[r2SCAN on r2SCAN+rVV10 geometries] bare (111)-oriented copper surface, C atom (bonded to 3 H and O; one of 4 alike) of intact adsorbed Si(OMe)4, areal coverage of 1.14 per square nanometer (remark: the hole is probably overscreened in this small cell): Q_Bader of C (final state, incl. core-hole charge) = -0.62 e, increase in the adsorbate's Bader electron population with the core hole (an overestimate of the charge transfer) = 0.40
[r2SCAN on r2SCAN+rVV10 geometries] amorphous Al2O3 with 7.2 OH per nm², C atom (bonded to 2 H, N and C; one of 4 alike) of intact adsorbed Zr(NEtMe)4, coverage 0.45 per nm² (remark: one small patch, and a learned potential made the glass; the surface is metastable, as it has a lower form; at best metastable, as a reacted form is lower; a bond of the surface opens): initial-state Bader charge of C (no core hole) = 0.33 e, Q_Bader of C (final state, incl. core-hole charge) = -0.75 e, increase in the adsorbate's Bader electron population with the core hole (an overestimate of the charge transfer) = 0.10, range (max − min) of C 1s shifts over like atoms in the initial-state approximation = 0.34 eV